We ran PET-OMat-S (machine-learned potential) on Al4N3P (P3m1) (remark: without LO-TO splitting) and found that its highest optical phonon frequency at Γ is 740 cm⁻¹.
We ran DFT-HSE06 on trigonal CdZn3S3Te (P3m1) (+1.5% strain along the [1-100] axis, no transverse cell relaxation) (remark: without LO-TO splitting) and found that its highest optical phonon frequency at Γ is 327 cm⁻¹.